First-principles data

- Na₂O₆UV₂ [C2/m]: r2SCAN+U magnetic moment at the U site 1.09 μB, magnetic moment at the V site 1.83 μB
- Co₉La₂Zr [R3̄m]: r2SCAN magnetic moment at the La site -0.27 μB, magnetic moment at the Zr site -0.50 μB
- AmCoCsS₃ [Cmcm]: r2SCAN+rVV10 Am 5f-band center vs. E_F (occupied states) -0.85 eV, S 3p orbital occupancy per atom 4.7, S 3p-band center vs. E_F (occupied states) -2.94 eV
- Fe₂NiW [P4/mmm]: r2SCAN W spin moment magnitude (with SOC) 0.62 μB, Fe spin moment magnitude (with SOC) 1.74 μB, Ni spin moment magnitude (with SOC) 0.39 μB, net μ_spin (SOC) 2.07 μB per formula unit
- O₁₀Pa₄V [R3̄m]: r2SCAN V spin moment magnitude (with SOC) 1.72 μB, net μ_spin (SOC) 0.66 μB per formula unit
- MnPt2Zn [I4/mmm]: r2SCAN resistivity–mean free path product along the worst axis 27.8 ×10⁻¹⁶ Ω m²
- Rb3KCd2H8 [P-3m1]: r2SCAN shifted to the HSE06 gap refractive index n (λ → ∞) 1.70, ion-clamped dielectric constant 2.89, n at 589 nm 1.74, long-wavelength refractive-index anisotropy 0.010, birefringence value (Δn) at λ = 589 nm 0.011, ν_d 22
- LaSnTi [P4/nmm]: r2SCAN La spin moment magnitude (with SOC) 0.26 μB, Ti spin moment magnitude (with SOC) 1.00 μB, net μ_spin (SOC) 0.38 μB per formula unit